Computed values

PbNb3S6 [P63/mcm, hexagonal] by r2SCAN meta-GGA (remark: metallic, and in good metals electrons carry most of the heat) -> B/G 1.61, longitudinal acoustic velocity 4.94 km s⁻¹, transverse sound velocity 2.88 km s⁻¹, average elastic wave velocity vm 3.19 km s⁻¹, Debye temp. 339 K, κ_min 0.76 W/mK
Y3Rh9Sn3As2 [P-62m, hexagonal] by r2SCAN meta-GGA -> real relative permittivity (n² − k²) at 633 nm 0.60, ε2 at 633 nm 18
CaAgIn3 [I4mm, tetragonal] by r2SCAN meta-GGA -> single-crystal elastic constant C11 73.4 GPa, single-crystal elastic constant C12 41.9 GPa, single-crystal elastic constant C13 35.4 GPa, single-crystal elastic constant C33 107 GPa, single-crystal elastic constant C44 23.9 GPa, single-crystal elastic constant C66 26.8 GPa
NaTlMnBr4 [P21/m, monoclinic] by r2SCAN+U+rVV10 -> Vzz at the Na nucleus -0.51 ×10²¹ V/m², asymmetry parameter η of the Na EFG tensor 0.48, modulus of the sodium nuclear quadrupole coupling e²Qq/h 1.27 MHz, highest Na NQR frequency 0.660 MHz, Vzz at the Tl nucleus -7.04 ×10²¹ V/m², asymmetry parameter η of the Tl EFG tensor 0.45
Bi2Se2S [R3m, rhombohedral] by r2SCAN+rVV10 shifted to the HSE06 gap -> ordinary-ray index of refraction at a wavelength of 589 nm 5.51, real part of the refractive index for E ∥ c at 589 nm 4.93
Cu3Zn [Pm-3m, cubic] by r2SCAN meta-GGA -> shear modulus G 50.4 GPa, modulus of elasticity 136 GPa, Poisson's coefficient ν 0.35, ρ 8.93 g/cc, bulk modulus (K) 149 GPa, universal anisotropy index A^U 2.4
Mn5Si2O10 [P21/c, monoclinic] by r2SCAN+U -> average Mn Bader charge 1.67 e, average Si Bader charge 3.30 e, average O Bader charge -1.49 e
Li2CoSnO4 [C2, monoclinic] by r2SCAN+U -> Co spin moment magnitude (with SOC) 2.58 μ_B